Computed values

Crystal	Space group	Case	Theory	Remark	Result
α-quartz SiO2	P3_221	Mg substitutional on Si neighboring a Sn substitutional on Si, total spin moment of 1 μB in the -1 charge state and 0 μB in the -2 charge state, with a metastable structure in the -2 charge state	DFT-r2SCAN	this method missed its lab check	transition level above valence band (-1/-2) 2.60 eV; transition level below conduction band (-1/-2) 4.00 eV
beta-Ga2O3	C2/m	Li substitutional on Ga neighboring a N substitutional on O, charge 0, at a 6-fold site of Ga and a 3-fold site of O, C1 symmetry, atom: the defect's N, with 1 O and 2 Ga as neighbours	DFT-r2SCAN	-	on-site force constant (stiffest axis, with all other atoms held) 35.2 eV/Å²; on-site force constant (middle axis, with all other atoms held) 22.1 eV/Å²; on-site force constant (softest axis, with all other atoms held) 6.60 eV/Å²
reaction Co(CH2CHCH2)(CO)3* → Co(CH2CHCH2)(CO)2* + CO* on Co/Si-terminated CoSi(100) precovered with 3.8 CO per nm²	-	surface cell area 1.56 nm²	rev-vdW-DF2	the barrier may be too high, as the path starts above the reactants' lowest state; an earlier saddle may be higher	Co-C distance in the transition state (breaking bond) 2.87 Å; magnitude of the transition state's imaginary frequency (rigid slab) 118 cm-1; net Bader charge on the adsorbate in the transition state -0.27 e; zero-point correction to the forward barrier -0.02 eV
amorphous InGaZnO_x (In/Ga/Zn molar ratio 1/1/2)	-	O atom (bonded to 2 In and 2 Zn; 3.71 Å from the defect) at an O vacancy holding two H (charge +2; as one H on metal and a hydroxyl; the missing O was bonded to 1 In and 3 Zn; nearest metals Zn at 2.0 Å, Zn at 2.0 Å, In at 2.1 Å, Zn at 2.4 Å and Zn at 3.6 Å)	HSE06 on r²SCAN geometries	such values missed their lab check; a learned potential made the glass	quadrupole coupling C_Q of ¹⁷O -3.35 MHz